Computed values

According to LDA, monoclinic BaZnIn (C2/m) has a N(E) within ~0.2 eV of EF of 0.760 states/eV per atom.
According to SevenNet-0 (machine-learned potential), rhombohedral YSc2N (R-3m) has a minimum optical phonon frequency ω_min at the Γ point (imaginary modes negative) of 53.45 1/cm.